Simulation summary

With r2SCAN+rVV10, we obtain for the reaction O-H* + MoO2Cl2 → O-MoO2Cl* + HCl at a full inhibitor layer of pyridine (bound by pyridine → C5H4N* + H*; 2.0 per nm²), less one molecule per cell, on Mo native oxide, modeled as a-MoO3 with 4.1 OH/nm² (1.46 nm² of surface per supercell) (remark: not checked against measurements; one patch of a glass that a learned potential made) a reaction energy (from the separated reactants to the separated products) of -0.61 eV.
Calculations on the reaction [C6H6N]* + MoO2Cl2 → Cl* + [C6H6N]MoO2Cl at a full inhibitor layer of aniline (bound by aniline → C6H6N* + ½ H2; 3.7 per nm²) on bare copper(110) (1.08 nm² of surface per supercell) with rev-vdW-DF2//r2SCAN+rVV10 (remark: not checked against measurements) yield a reaction energy (from the separated reactants to the separated products) of -0.27 eV.
Calculations on the reaction C4H9S* + H* → BuSH at a full inhibitor layer of butanethiol (bound by BuSH + NH2* → C4H9S* + NH3; 3.8 per nm²) on amino-functionalized HfO2(001) (monoclinic phase, μ-NH2 coverage 3.8/nm², μ-OH coverage 3.8/nm²) (1.06 nm² of surface per supercell) with rev-vdW-DF2//r2SCAN+rVV10 (remark: r2SCAN+rVV10 missed its lab check on layers' densities and losses; the slab has a lower form) yield a reaction energy (to the adsorbed products) of 0.45 eV, a reaction energy (to the separated products) of 1.53 eV and a desorption energy of the gaseous product of 1.09 eV.
Calculations on the reaction O-H* + LaCp3 → O-La(C5H5)2* + CpH (LaCp3 = tris(cyclopentadienyl)lanthanum) at a full inhibitor layer of (dimethylamino)trimethylsilane (bound by SiMe3(NMe2) + H* → SiC3H9* + C2H7N; 2.8 per nm²) on amorphous SiO2 with 4.1 OH per 100 Å² of surface (1.45 nm² of surface per supercell) with rev-vdW-DF2//r2SCAN+rVV10 (remark: not checked against measurements; one patch of a glass that a learned potential made; the slab has a lower form) yield a reaction energy (from the separated reactants to the separated products) of 0.76 eV.
Calculations on the reaction [C2H5S]* + Mo(CO)6 → [C2H5S]Mo(CO)5* + CO at a full inhibitor layer of ethanethiol (bound by EtSH → C2H5S* + ½ H2; 5.0 per nm²), less one molecule per cell, on clean TiN(100) (1.78 nm² of surface per supercell) with optB88-vdW//r2SCAN+rVV10 (remark: not checked against measurements; other bonds change too) yield a reaction energy (from the separated reactants to the adsorbed products) of -0.04 eV and a reaction energy (from the separated reactants to the separated products) of -0.48 eV.
Calculations on the reaction C6H5* + H2 → C6H6 + H* at a full inhibitor layer of C6H6 (bound by C6H6 → C6H5* + ½ H2; 2.7 per nm²) on bare tungsten(110) (1.48 nm² of surface per supercell) with RPBE//r2SCAN+rVV10 (remark: r2SCAN+rVV10 missed its lab check on layers' densities and losses) yield a reaction energy (from the separated reactants to the adsorbed products) of -0.73 eV, a reaction energy (from the separated reactants to the separated products) of -0.47 eV and a desorption energy of the gaseous product of 0.27 eV.
With rev-vdW-DF2//r2SCAN+rVV10, we obtain for the reaction Co(CO)3(NO) → Co(CO)3(NO)* (between the inhibitors) at a full inhibitor layer of (dimethylamino)trimethylsilane (bound by SiMe3(NMe2) → SiC5H14N* + ½ H2; 1.9 per nm²) on bare ruthenium(0001) (1.57 nm² of surface per supercell) (remark: not checked against measurements; the inhibitors move aside, over an unknown barrier) a reaction energy (from the separated reactants to the adsorbed products) of -3.02 eV.